Simulation summary

| Crystal | Case | Functional | Remark | Change in ionization potential relative to the bare film (from the bulk VBM, averaged over both surfaces) [eV] |
|---|---|---|---|---|
| free-standing (100) slab of antipolar orthorhombic (Pbca) HfO$_2$ with 6 cation layers | indexed on a 10.0 × 5.2 × 5.0 Å cell, with 1 HCl taken up on each face per 26 Å² cell | one-shot HSE06 on r2SCAN+rVV10 orbitals and geometries | not checked against measurements; sensitive to the arrangement of H | 0.67 |